DFT results

Within DFT (PBE), Na3Fe3NiO8 (space group R-3m, No. 166) ((0001) biaxial strain, ε = +0.8%) (remark: doubtful) is found to have a density of states N(E) averaged over approximately EF ± 0.4 eV of 0.536 states/eV per atom, a DOS spin polarization near EF of -97.24 % and a maximum spin magnetic moment on a single atom of 1.214 μB.